Calculated properties

BaPbTi2O6 [Amm2] by GGA-PBEsol → energy of formation -2.77 eV per atom
K2PbSnF6 [P4/mmm] by GGA-PBEsol → energy of formation -2.38 eV per atom
LiSc [P4/mmm] by PET-OMat-S (machine-learned potential) → energy of formation 0.12 eV per atom
antiperovskite Sc3AlC [Pm-3m] by GGA-PBE → energy of formation -0.64 eV per atom
HfV3O8 [Pmmm] by r²SCAN (remark: doubtful: it includes the strain energy of another functional's geometry) → energy of formation -2.87 eV per atom
Ti3Pt3Ge2Si [C222] by GGA-PBEsol → energy of formation -0.93 eV per atom
NaAg2 [Fd-3m] by SevenNet-l3i5 (machine-learned potential) → energy of formation -0.09 eV per atom
Pd3Au5 [P4mm] by PET-OMat-S (machine-learned potential) → energy of formation -0.07 eV per atom
Mg2TlZn [F-43m] by PBEsol+D3(BJ)-ATM → energy of formation 0.08 eV per atom
ScRh6AsP3 [P-6] by GGA-PBE → energy of formation -0.81 eV per atom
Co7Si4 [P-6m2] by WC → energy of formation -0.41 eV per atom
half-Heusler TiPtGe [F-43m] by GGA-PBEsol → energy of formation -0.90 eV per atom
TiMoNi2Si2 [Pmc21] by SevenNet-0 (machine-learned potential) → energy of formation -0.74 eV per atom
HfTaNb2N4 [P2/m] by DFT-LDA → energy of formation -1.61 eV per atom
In3GaSb4 [Cm] by GGA-PBE → energy of formation -0.11 eV per atom
NaAgCl2 [P4/mmm] by GGA-PBE → energy of formation -1.18 eV per atom
La2Ni8GaCu [P-6m2] by r²SCAN → energy of formation -0.29 eV per atom
Mn6GaBi [P-6m2] by GGA-PBE → energy of formation 0.24 eV per atom
V2RuCoSi2 [R-3m] by SevenNet-0 (machine-learned potential) → energy of formation -0.24 eV per atom
HfNiZn5 [P4/mmm] by BLYP (remark: doubtful: it includes the strain energy of another functional's geometry) → energy of formation -0.22 eV per atom
CsCdIBr2 [P4/mmm] by GGA-PBE → energy of formation -1.23 eV per atom
Re2Fe3C [P41212] by GGA-PBE → energy of formation 0.21 eV per atom
PbCaZr2O6 [Cmmm] by r²SCAN → energy of formation -3.09 eV per atom
In2Ga2As3Sb [Pm] by SevenNet-0 (machine-learned potential) → energy of formation -0.23 eV per atom
AsAl3B4N8 [Pmm2] by MACE-MPA-0 (machine-learned potential) (remark: doubtful: it includes the strain energy of another functional's geometry) → energy of formation -0.46 eV per atom
rhombohedral MnBi2Se4 by vdW-DF2 → energy of formation -0.45 eV per atom
cubic cadmium zirconate by GGA-PBEsol → energy of formation -2.15 eV per atom
TaWMo4P6 [Pmm2] by LAK (remark: doubtful: it includes the strain energy of another functional's geometry) → energy of formation -0.61 eV per atom
SiGeO4 [Cmmm] by SCAN → energy of formation -2.39 eV per atom
Ca2ZrTiO6 [I4/m] by GGA-PBE → energy of formation -3.17 eV per atom
WTa3SeTe7 [Pm] by rev-vdW-DF2 → energy of formation -0.29 eV per atom
ordered Hf0.25Zr0.75O2 [P-4m2] by vdW-DF → energy of formation -3.66 eV per atom